Calculated properties

vacancy-containing ZrO2, antipolar o-phase (Pbca), 1.56% of O lattice sites unoccupied without compensation (lattice-matched to the (001) plane of the polar phase at +2% biaxial strain, in its own lowest-energy orientation, Zr32O63 supercell) was studied in r2SCAN+rVV10 (remark: not checked against measurements), where its shortest edge length of the pseudo-cubic unit cell equals 4.948 Å, its intermediate pseudocubic lattice parameter equals 5.163 Å and its longest pseudocubic axis equals 5.375 Å. A surface P atom (bonded to H and 3 In; 0.4 Å below the adsorbate-free surface's top heavy atom) beside the adsorbed product of the step MeOH → OMe* + H* (MeOH dissociates at a bond to H) on clean (110) surface of InP (coverage 0.68 × 10¹⁴ cm⁻²) was studied in r2SCAN ΔSCF on r2SCAN+rVV10 geometries (remark: its lab check passed, but had no case like this; the product may have lower forms), where its binding energy Eb of the phosphorus 2p3/2 level with respect to the vacuum level of the surface without adsorbates (calibrated to one measured line) equals 134.08 eV, its XPS chemical shift of P 2p3/2 from the substrate component equals 0.76 eV, its initial-state P 2p3/2 chemical shift referenced to the substrate signal equals 0.30 eV and its final-state relaxation term in BE(P 2p3/2) − BE(substrate P 2p3/2) equals 0.46 eV. Within G0W0@ωB97X-D3(BJ)//ωB97X-D3(BJ), gaseous SiH2F(NsBu2) (name: (di-sec-butylamino)fluorosilane) is found to have an ionization energy of occupied level 7, counted from the highest, degenerate levels grouped of 12.9 eV, an ionization energy of occupied level 8, counted from the highest, degenerate levels grouped of 13.4 eV, an ionization energy of occupied level 9, counted from the highest, degenerate levels grouped of 13.8 eV, an ionization energy of occupied level 10, counted from the highest, degenerate levels grouped of 14.3 eV, an ionization energy of occupied level 11, counted from the highest, degenerate levels grouped of 14.8 eV and an ionization energy of occupied level 12, counted from the highest, degenerate levels grouped of 14.8 eV. Within B3LYP-D4/C-PCM, TS1 of the acid hydrolysis, with H3O⁺ in aqueous solution, of the Ge-O bond linking Ge(OH)3 and OGe(OH)3 in a GeO2 cluster model (6 further explicit waters, etchant at 1 mol/L, associative path; at this point: Ge-O forms) is found to have a d(Ge–O) for the bond to the leaving group of 1.772 Å, a magnitude of the imaginary vibrational frequency of 71 cm^-1, a length of the forming Ge–O bond of 2.549 Å and a ∠(incoming group···central atom–leaving group) of 83 deg. Within DFT (PBEsol), the band of the Si-O stretch of OH bonded to Si (mixed with the bend of OH bonded to Si; motion of the slab's own bonds; 8 modes per cell) at the reacting site after the step O-SiMe3* + AlCl3 → O-AlCl2* + SiMe3Cl (earlier: SiMe3(NMe2) binds at O-H and loses NMe2 as HNMe2) on Q³ α-cristobalite SiO2(101) surface (4.9 SiOH nm⁻²) (1.6 nm² surface cell) (remark: not checked against measurements; the product may have lower forms; rough, from few k-points) is found to have an in-plane IR intensity per cell (x + y) of 810 km/mol. Within RPBE on r2SCAN geometries, Sn on Ta's site in TaSi2 (P6222) (remark: not checked against measurements) is found to have a Sn impurity formation energy, referenced to bulk Sn and bulk Ta of 5.33 eV. A Zn atom (bonded to 4 O; 3.18 Å from the defect) at interstitial H (charge +1; as a hydroxyl; nearest metals Ga at 2.5 Å, Zn at 2.6 Å, Ga at 2.7 Å, In at 2.7 Å and In at 2.8 Å) in amorphous In-Ga-Zn oxide (In:Ga:Zn = 1:1:2) was studied in DFT (r2SCAN) (remark: not checked against measurements; a learned potential made the glass; includes a lasting rearrangement of the glass; without the cell's charged background, about 0.2 eV higher per unit of positive charge; with the core hole its sign may differ), where its Zn 1s binding energy shift without final-state effects, relative to the Zn average in the defect-free film equals 0.07 eV and its initial-state contribution to the Zn 1s binding energy shift, referenced to the same atom with no defect present equals 0.36 eV. Within r2SCAN + one-dimensional multiphonon theory with HSE06 coupling, an In–O defect pair (In_Si–O_i) in elemental silicon (M_tot = 1 μ_B at q = 0, M_tot = 0 μ_B at q = -1) (remark: the pair isn't bound at some charges; one vibration describes it poorly; from an extrapolated curve; such values missed their lab check badly, and real capture can be far faster) is found to have an electron capture cross-section σn at 300 K via direct multiphonon emission, defect charge q = 0 before capture of 2.2e-22 cm². Within RPBE//r2SCAN+rVV10, the reaction Zr(OCH3)2* + F* + CH3OH(g) → Zr(OCH3)3* + HF(g) at a top Zr atom (originally bonded to 6 F) on amorphous ZrF4 (1.39 nm² cell) (remark: not checked against measurements; a state may be metastable; one site of one small amorphous model) is found to have a ΔE of ligand uptake of 0.73 eV. A surface Al atom (bonded to 3 N, and to O of the adsorbate; 0.1 Å above the adsorbate-free surface's top heavy atom) beside intact adsorbed hexafluoroacetylacetone (enol) on bare AlN(10-10) (coverage 1.08 per nm²) was studied in HSE06 ΔSCF on r2SCAN+rVV10 geometries (remark: its lab check passed, but had no case like this; its calibration, in a metal, may not carry over; at best metastable, as a reacted form is lower), where its binding energy Eb of the aluminum 2p3/2 level with respect to the vacuum level of the surface without adsorbates (calibrated to one measured line) equals 78.49 eV. Within hybrid DFT (HSE06), near-interface Ga_As in an Al2O3/GaAs(001) stack with an As-terminated GaAs surface (3.4 Å into the GaAs from interface 2, the lower As-terminated (001) face of GaAs against Al2O3, at a site bonded to 4 Ga) (remark: one site in one model) is found to have a net spin moment, q = -2 of 0.00 Bohr magnetons, a shortest bond distance from the Ga atom, to a neighboring Ga, charge state -2 of 2.408 Å and an IAO partial charge on Ga (charge state -2) of -0.38 e. Within DFT (r2SCAN), V migration by the interstitial mechanism in rhombohedral LaAlO3 (R-3c) (path: the lowest for long-range travel along one line, charge +2) (remark: rough, as the host's stress is far from linear; a rival form or path lies close; the supercell may bias an open shell's anisotropy; not checked against measurements) is found to have an energy barrier to migration with the cell volume changed hydrostatically by -1.5% of 0.979 eV, an energy barrier to migration with the cell volume changed hydrostatically by +1.5% of 0.894 eV and a migration energy at +2% biaxial strain in the (001) plane of 0.617 eV. An O atom (bonded to 1 In and 3 Zn; 3.39 Å from the defect) at an O vacancy (charge 0; the missing O was bonded to 1 In and 3 Zn; nearest metals Zn at 1.6 Å, Zn at 1.8 Å, Zn at 1.8 Å, In at 2.6 Å and Zn at 3.1 Å) in amorphous indium-zinc oxide (1:3 In:Zn) was studied in HSE06 on r2SCAN geometries (remark: such values missed their lab check; a learned potential made the glass), where its ¹⁷O QCC (C_Q) equals -3.84 MHz. the overall reaction ZrI4(g) + 2 Si2H6(g) = ZrSi2(s) + 2 SiI2(g) + 6 H2(g) was studied in RPBE//rev-vdW-DF2 (remark: this method missed its lab check, putting depositions too far uphill), where its electronic energy of reaction equals 2.87 eV, its Gibbs reaction energy at 200 °C, all gases at 1 bar each equals -0.10 eV, its Gibbs reaction energy at 300 °C, all gases at 1 bar each equals -0.65 eV and its Gibbs reaction energy at 400 °C, all gases at 1 bar each equals -1.21 eV. Mg on Al's site next to a vacancy of O in alpha-Al2O3 (R-3c) (net spin 0 μB at charge +1 and 1 μB at charge 0) was studied in DD-r2SCAN (remark: from an extrapolated curve; such barriers missed their lab check, and real ones can be far lower), where its classical electron capture barrier at charge +1 from the configuration coordinate diagram equals 2.24 eV. An O atom (bonded to 3 Ga; 2.81 Å from the defect) at an O vacancy holding two H (charge +2; as one H on metal and a hydroxyl; the missing O was bonded to 3 Ga; nearest metals Ga at 1.9 Å, Ga at 1.9 Å, Ga at 3.1 Å, Ga at 3.8 Å and Ga at 3.9 Å) in amorphous indium-gallium oxide (1:5 In:Ga) was studied in HSE06 on r2SCAN geometries (remark: such values missed their lab check; a learned potential made the glass), where its ¹⁷O QCC (C_Q) equals 6.27 MHz. Within HSE06 on r2SCAN geometries, a Ga atom (bonded to 5 O; 3.91 Å from the defect) at interstitial H (charge -1; as a hydroxyl; nearest metals Ga at 2.5 Å, Ga at 2.5 Å, Ga at 2.5 Å, Zn at 2.6 Å and Ga at 3.2 Å) in amorphous Ga-Zn oxide (Ga:Zn = 5:1) (remark: such values missed their lab check; a learned potential made the glass; metals trap two of the electrons) is found to have a NQCC C_Q for Ga-71 of -7.1 MHz. Within HSE06 ΔSCF on r2SCAN+rVV10 geometries, a Cl atom (bonded to 2 La of the surface) of reacted SiH2Cl2 (split into ClH2Si (on La and O) and Cl (on La)) on bare h-La2O3(0001) (coverage 0.83 × 10¹⁴ cm⁻²) (remark: its lab check passed, but had no case like this; other products may be lower; a little less sure, as it converged slowly) is found to have a binding energy Eb of the chlorine 2p3/2 level with respect to the vacuum level of the surface without adsorbates (calibrated to one measured line) of 202.44 eV. Within transition-state theory on RPBE//r2SCAN+rVV10, the reaction H2 → H* + H* (dissociative adsorption) on unpassivated Ge(100) p(2×2) surface with buckled dimers (1.28 nm² supercell) (remark: r2SCAN+rVV10 missed its lab check on barriers) is found to have a log10 of the reaction rate per free site in s⁻¹ from the gas at 1 Torr and 100 °C of -7.1, a log10 of the reaction rate per free site in s⁻¹ from the gas at 1 Torr and 200 °C of -4.9, a log10 of the reaction rate per free site in s⁻¹ from the gas at 1 Torr and 300 °C of -3.4 and a log10 of the reaction rate per free site in s⁻¹ from the gas at 1 Torr and 400 °C of -2.4. the dissociation of adsorbed CH3CH2OH into adsorbed CH3CHOH and H on O-precovered Mo(110) (10.7 O atoms per nm²) (supercell area of 1.12 nm²) was studied in rev-vdW-DF2 (remark: this method missed its lab check on clean surfaces' barriers; the layer has a lower arrangement that the search missed), where its Ea from the adsorbed reactant equals 1.20 eV and its transition-state destabilisation relative to the clean surface, both energies referenced to the gas (positive = less stable) equals 0.31 eV. the gas-phase dissociation AsMe2(NEt2) → AsMe2 + NEt2 was studied in B2GP-PLYP-D3(BJ)//ωB97X-D3(BJ) (remark: not checked against measurements), where its D_0 equals 2.39 eV. A Be substitutional on Si (Be_Si) in 4H-carborundum (P63mc, No. 186) (4H polytype, charge state 0, S = 1, hexagonal Si site, approximately Cs symmetry) was studied in PBEsol on HSE06 geometries (remark: such values missed their lab check; not corrected for spin contamination), where its spin-spin contribution to the zero-field splitting D equals 1406 MHz and its absolute value of the rhombic ZFS parameter E (spin-spin part) equals 158 MHz. Within LAK on r2SCAN geometries, an O atom (bonded to 3 In at 2.08 to 2.22 Å) in amorphous In-Ga-Zn oxide (In:Ga:Zn = 2:1:3) (defect-free, quenched sample 5) (remark: such values missed their lab check; a learned potential made the glass) is found to have a ¹⁷O QCC (C_Q) of 3.10 MHz. Within one-shot HSE06 on r2SCAN+rVV10 orbitals and geometries, a substrate-free HfO2 film with a thickness of 6 cation layers, cut parallel to the (010) plane of the polar Pca21 crystal (polar axis along c, 2 O per surface replaced by 2 F each, per 26 Å² cell) (remark: not checked against measurements; it may have no barrier to the lower form; only metastable) is found to have a surface energy per unit area (mean of both faces, relative to the crystal and free HF and H2O at 0 K) of -1.03 J/m^2 and an energy measured from bulk monoclinic (P21/c) and reservoirs of free HF and H2O at 0 K of -209.9 meV per cation. A Mn substitutional on Ir (Mn_Ir) in iridium(IV) oxide (P42/mnm, No. 136) (chemical potentials bounded by the elemental phases or spontaneous vacancy formation, competing compounds not considered) was studied in optB86b-vdW on r2SCAN geometries (remark: not checked against measurements), where its solution energy of Mn under Ir-rich conditions, relative to bulk Mn equals -2.54 eV and its solution energy of Mn under O-rich conditions, relative to bulk Mn equals -5.38 eV. Within DFT (r2SCAN), W_i migration in zircon-type ZrSiO4 (path: the lowest for long-range travel along one line, charge +2) (remark: a change of spin could lower the barrier; not checked against measurements) is found to have a barrier height for migration of 1.13 eV and a volume of migration, defined as +∂Em/∂p of 3.3 Å3. In-O bond breaking by H3PO4(aq) in In2O3 modeled as an In(OH)2(H2O)-OIn(OH)2(H2O) cluster (pathway with the entering group first bound to the metal, at 1 M etchant with 3 more explicit waters) was studied in ωB97M-V/SMD//B3LYP-D4 (remark: this method missed its lab check; the metal has fewer neighbors than in many solids, so may react far more easily than its film; the metal may hold too few waters; ωB97M-V's barriers on metals are below measured ones; forms with a further bridge, which can be much lower, were left out), where its maximum Gibbs energy rise from the reactants or any minimum to a later transition state at 25 °C equals 46.1 kJ/mol and its log10 of the per-bond transition state theory rate in s⁻¹ at 25 °C in 1 M etchant equals 4.7. Within HSE06 ΔSCF, an O atom (bonded to 1 H at 0.96 Å and 2 Hf at 2.00 to 2.33 Å; bonded to the added H; 2.9 Å into the amorphous HfO2 from the SiO2/HfO2 interface nearest the channel's lower face) at interstitial H (charge +1; 2.4 Å into the amorphous HfO2 from the SiO2/HfO2 interface nearest the channel's lower face) in a stack of HfO2/SiO2 on Si(110) (remark: atoms' shifts narrowly missed their lab check; one small model of the interface; includes this model's interface dipole) is found to have an O 1s BE shift vs. the mean BE inside defect-free a-SiO2 on the channel's top surface of -0.26 eV. An In atom (bonded to 6 O; 3.92 Å from the defect) at an O vacancy holding two H (charge 0; as two H on metals; the missing O was bonded to 2 In and 2 Ga; nearest metals In at 1.9 Å, Ga at 2.1 Å, In at 2.1 Å, Ga at 2.9 Å and Ga at 3.4 Å) in amorphous indium-gallium oxide (2:1 In:Ga) was studied in HSE06 on r2SCAN geometries (remark: such values missed their lab check, which had only other elements; a learned potential made the glass; includes a lasting rearrangement of the glass), where its C_Q(¹¹⁵In) equals 219 MHz. The reaction Al* + 3 F* + 2 N2H4(g) → AlF3(N2H4)2(g) at the added Al atom (originally bonded to 5 F) on α-AlF3(01-12) with one extra AlF3 formula unit (1.92 nm² supercell) was studied in r2SCAN+rVV10 (remark: not checked against measurements), where its overall reaction energy per atom removed equals 0.48 eV. The O atom (of those within 4 Å) whose 1s level changes most at an O vacancy (charge 0) in In-Ga-Zn oxide (amorphous, 4:1:1 metal atomic ratio) was studied in LAK with a full core hole on r2SCAN geometries (remark: such values missed their lab check; a learned potential made the glass; some sites may ionize in a larger cell; some sites aren't minima in HSE06; some sites include a lasting rearrangement of the glass), where its ΔE_onset at the O K absorption edge (same atom, with defect minus without), mean over 25 sites equals -0.30 eV, its ΔE_onset (O K-edge XAS, same atom with defect minus without, min over 25 sites) equals -0.88 eV, its defect-induced shift of the O K-edge XAS onset for the same atom (highest of 25 sites) equals 0.54 eV, its 1σ spread in the O K-edge onset shift across 25 sites equals 0.34 eV, its O K-edge onset shift relative to the same atom without the defect, averaged over the 4 sites bonded to 2 In and 1 Ga equals -0.21 eV and its O K-edge onset shift relative to the same atom without the defect, averaged over the 3 sites bonded to 2 In and 1 Zn equals -0.50 eV. Within DFT (PBEsol), H on O's site in a stack of amorphous HfO2 between TiN(001) electrodes (1.8 angstrom from the electrode's outer atomic plane at interface no. 1, bonding partners 2 Hf and 1 Ti, 8.6×10¹³ per square centimetre) (remark: one site in one model; not checked against measurements) is found to have a formation energy with the electron reservoir at the electrode Fermi level and H2 and O2 molecules as the atomic reservoirs of 4.72 eV.